[r2SCAN+rVV10] C5H9ErN2O8 (space group C2221, orthorhombic): modulus of elasticity in shear = 15.1 GPa, elastic modulus = 41.1 GPa, Poisson ratio (ν) = 0.36, mass per unit volume = 2.61 g/cc, incompressibility K = 44.5 GPa, universal elastic anisotropy index = 1.2
[r2SCAN+rVV10] ordered Sn0.75Ge0.25Te (space group P4/mmm, tetragonal): modulus of elasticity in shear = 34.1 GPa, elastic modulus = 82.7 GPa, Poisson ratio (ν) = 0.21, mass per unit volume = 6.42 g/cc, incompressibility K = 48.2 GPa, universal elastic anisotropy index = 2.2
[r2SCAN+U] CoNb3P6O24 (space group P1, triclinic): modulus of elasticity in shear = 33.0 GPa, elastic modulus = 84.9 GPa, Poisson ratio (ν) = 0.29, mass per unit volume = 3.16 g/cc, incompressibility K = 63.1 GPa, universal elastic anisotropy index = 1.4
[r2SCAN meta-GGA] Mo6SnSe8 (space group R-3, rhombohedral): modulus of elasticity in shear = 22.9 GPa, elastic modulus = 61.3 GPa, Poisson ratio (ν) = 0.34, mass per unit volume = 6.89 g/cc, incompressibility K = 60.9 GPa, universal elastic anisotropy index = 1.9
[r2SCAN+rVV10] C2H7N7 (space group Pnma): modulus of elasticity in shear = 6.1 GPa, elastic modulus = 16.1 GPa, Poisson ratio (ν) = 0.32, mass per unit volume = 1.40 g/cc, incompressibility K = 12.0 GPa, universal elastic anisotropy index = 7.4
[r2SCAN+rVV10] HfIn2S3 (space group P21/m, monoclinic): modulus of elasticity in shear = 14.6 GPa, elastic modulus = 37.2 GPa, Poisson ratio (ν) = 0.27, mass per unit volume = 5.76 g/cc, incompressibility K = 24.6 GPa, universal elastic anisotropy index = 3.1
[r2SCAN meta-GGA] SrSc3(BO3)4 (space group R32): modulus of elasticity in shear = 47.7 GPa, elastic modulus = 128 GPa, Poisson ratio (ν) = 0.35, mass per unit volume = 3.36 g/cc, incompressibility K = 131 GPa, universal elastic anisotropy index = 1.9
[r2SCAN+rVV10] ZnTbCsSe3 (space group Cmcm, orthorhombic): modulus of elasticity in shear = 19.2 GPa, elastic modulus = 47.2 GPa, Poisson ratio (ν) = 0.23, mass per unit volume = 5.54 g/cc, incompressibility K = 27.8 GPa, universal elastic anisotropy index = 1.2 [experiment: density = 5.493 g/cm³ (orthorhombic, 153 K, X-ray density from lattice parameters)]
[r2SCAN meta-GGA] ZrGeSb (space group P4/nmm, tetragonal): modulus of elasticity in shear = 78.8 GPa, elastic modulus = 189 GPa, Poisson ratio (ν) = 0.20, mass per unit volume = 7.46 g/cc, incompressibility K = 105 GPa, universal elastic anisotropy index = 0.13
[r2SCAN meta-GGA] In2Mg2Ca2Sr (space group R-3m, rhombohedral): modulus of elasticity in shear = 24.4 GPa, elastic modulus = 57.2 GPa, Poisson ratio (ν) = 0.17, mass per unit volume = 3.38 g/cc, incompressibility K = 27.8 GPa, universal elastic anisotropy index = 0.36
[r2SCAN+rVV10] ordered NaInSe0.5S1.5 (space group C2, monoclinic): modulus of elasticity in shear = 7.9 GPa, elastic modulus = 21.5 GPa, Poisson ratio (ν) = 0.37, mass per unit volume = 3.53 g/cc, incompressibility K = 19.8 GPa, universal elastic anisotropy index = 8.2
[r2SCAN+U] HfNi2GeO6 (space group R3, rhombohedral): modulus of elasticity in shear = 104 GPa, elastic modulus = 270 GPa, Poisson ratio (ν) = 0.29, mass per unit volume = 7.47 g/cc, incompressibility K = 215 GPa, universal elastic anisotropy index = 0.09
[r2SCAN meta-GGA] V3Co5 (space group Cmmm): modulus of elasticity in shear = 91.5 GPa, elastic modulus = 240 GPa, Poisson ratio (ν) = 0.31, mass per unit volume = 8.10 g/cc, incompressibility K = 210 GPa, universal elastic anisotropy index = 0.73
[r2SCAN+U] ReMnPb2O6 (space group I4mm, tetragonal): modulus of elasticity in shear = 33.4 GPa, elastic modulus = 87.1 GPa, Poisson ratio (ν) = 0.31, mass per unit volume = 8.96 g/cc, incompressibility K = 68.2 GPa, universal elastic anisotropy index = 1.2
[r2SCAN+rVV10] C12H12Cl2CuN4O10 (space group P-1, triclinic): modulus of elasticity in shear = 5.6 GPa, elastic modulus = 15.2 GPa, Poisson ratio (ν) = 0.35, mass per unit volume = 1.99 g/cc, incompressibility K = 14.0 GPa, universal elastic anisotropy index = 8.6
[r2SCAN meta-GGA] InZn3Zr4 (space group P4/mmm, tetragonal): modulus of elasticity in shear = 37.6 GPa, elastic modulus = 101 GPa, Poisson ratio (ν) = 0.35, mass per unit volume = 7.28 g/cc, incompressibility K = 109 GPa, universal elastic anisotropy index = 4.3